transition-state theory on rev-vdW-DF2//r2SCAN+rVV10 gives tricarbonyl(trimethylenemethane)ruthenium adsorbed on a full inhibitor layer of trimethoxy(propyl)silane (bound by Si(nPr)(OMe)3 + H* → SiC5H13O2* + CH4O; 2.8 per nm²), less one molecule per cell, on amorphous SiO₂ with 4.1 OH/nm² (1.45 nm² cell, gas at 10 Pa) (remark: not checked against measurements; one patch of a glass that a learned potential made; the slab has a lower form; with estimated vibrations) a log10 of the equilibrium fractional coverage by the intact molecule, ignoring reactions (250 °C) of -7.0.